Calculated properties

Compound	Theory	Remark	Result
GeS (100) on a GeSb₂Te₄ (0001) substrate	r²SCAN+rVV10	-	interface separation energy 0.34 J m⁻²; shortest interatomic distance across the interface 3.61 Å; potential step due to the interface dipole 0.01 eV
P-4m2 InGaP2(100) [zincblende (110)] on Pnnm InS(010)	r²SCAN+rVV10	-	interface separation energy 1.14 J m⁻²; shortest interatomic distance across the interface 2.29 Å; potential step due to the interface dipole -0.94 eV
I-4 ZnGa2Se4(001) on P-3m1 La2O2S(01-11)	r²SCAN+rVV10	-	interface separation energy 1.04 J m⁻²; shortest interatomic distance across the interface 1.91 Å; potential step due to the interface dipole 2.44 eV
NbTe₄ (110) on an YMg (110) substrate	r²SCAN+rVV10	-	interface separation energy 2.22 J m⁻²; shortest interatomic distance across the interface 2.79 Å; work function of the film minus that of the substrate 0.22 eV
ZnSiAs₂ (100) on a BaSrTi₂O₆ (110) [perovskite (100)] substrate	r²SCAN+rVV10	-	interface separation energy 0.39 J m⁻²; shortest interatomic distance across the interface 2.74 Å; potential step due to the interface dipole -0.92 eV
TbMg (100) on a Ba₂Nb₅O₉ (001) substrate	r²SCAN+rVV10	-	interface separation energy 2.38 J m⁻²; shortest interatomic distance across the interface 2.28 Å; work function of the film minus that of the substrate -0.20 eV
bcc W (100) on an AgYTe₂ (001) substrate	r²SCAN+rVV10	this method failed a lab check: work of separation	interface separation energy 2.39 J m⁻²
YOF (0001) on a Cs₂PbCl₆ (111) substrate	r²SCAN+rVV10	-	interface separation energy 0.31 J m⁻²; shortest interatomic distance across the interface 3.22 Å; potential step due to the interface dipole 0.30 eV
Ag (111) bonded to Ni₂Si (210) (Co2Si structure)	r²SCAN+rVV10	-	work of interfacial separation per unit area 2.42 J m⁻²; work of adhesion (capped at twice the metal surface energy) 2.42 J m⁻²; θc 17 °; interface spacing 2.12 Å
R-3m SrSn2As2(0001) on Pca21 HfO2(100)	r²SCAN+rVV10	this method failed a lab check: work of separation	interface separation energy 0.45 J m⁻²
MgS (100) on a tetragonal PbTiO₃ (100) substrate	r²SCAN+rVV10	-	interface separation energy 0.69 J m⁻²; shortest interatomic distance across the interface 2.09 Å; potential step due to the interface dipole 0.48 eV
Sr₃As₄ (110) on a CuGaO₂ (011̄2) substrate	r²SCAN+rVV10	-	interface separation energy 0.81 J m⁻²; shortest interatomic distance across the interface 2.51 Å; potential step due to the interface dipole -0.60 eV